DFT results

crystal, space group, theory, compression modulus [GPa]
AgSbSe3, C2/m, r2SCAN+rVV10, 37
In7TiAs8S32, I-4, r2SCAN+rVV10, 23
Ta5Mo4Mn, P4/mmm, r2SCAN, 243
Hf2Ti3Si4, P41212, r2SCAN, 158